{"compound": "monoclinic Mo2Nb2SrK3O12", "space_group": "C2/c, #15", "method": "r2SCAN meta-GGA", "mean atomic volume [Å³ per atom]": 12.5}
{"compound": "cubic MoV", "space_group": "Pm-3m, #221", "system": "(310) facet", "method": "DFT (PBEsol)", "surface energy per unit area [J m⁻²]": 3.34}
{"compound": "orthorhombic tellurium dioxide (TeO2)", "space_group": "P212121, #19", "method": "diffusion Monte Carlo on cohesion (with LDA's fixed nodes, against r2SCAN+rVV10)", "ΔE_coh (DMC − DFT) [eV atom⁻¹]": -0.37}
{"compound": "Cu2FeAlO5", "space_group": "Cmcm", "method": "r2SCAN+U", "density ρ [g/cm^3]": 5.12, "energy relative to the most stable decomposition products [meV atom⁻¹]": 278, "N(EF) [per eV per atom]": 0.23}
{"compound": "monoclinic potassium dithioferrate (KFeS2)", "space_group": "C2/c, #15", "system": "(010) facet", "method": "r2SCAN meta-GGA", "E_vac − E_VBM [eV]": 4.62}
{"compound": "monoclinic MoV2O5", "space_group": "C2/c, #15", "method": "HSE06 hybrid DFT", "max. atomic moment [Bohr magnetons]": 1.45, "μ_0M_s [T]": 0.00, "lowest energy among non-FM spin configurations, referenced to FM [meV per magnetic atom]": -53}
{"compound": "HgBeO2", "space_group": "P1", "method": "r2SCAN+rVV10", "formation energy [eV atom⁻¹]": -1.63}
{"compound": "rhombohedral In11Cs8I", "space_group": "R-3c, #167", "method": "r2SCAN+rVV10", "formation energy [eV atom⁻¹]": -0.45}
{"compound": "trigonal PoTe2", "space_group": "P-3m1, #164", "method": "G0W0 from HSE06 with spin-orbit coupling", "E_inv (G0W0, negative for inverted bands) [eV]": -0.34, "energy margin of the topological classification (G0W0) [eV]": 0.21}
{"compound": "Sn2GeO4", "space_group": "P21", "method": "r2SCAN+rVV10", "net magnetic moment μ [μ_B/atom]": 0.00}
{"compound": "BiNi2TiO6", "space_group": "R3", "method": "r2SCAN+U+rVV10", "formation energy [eV atom⁻¹]": -1.76}
{"compound": "RuNF2", "space_group": "Cc", "method": "r2SCAN+rVV10", "formation energy [eV atom⁻¹]": -1.15}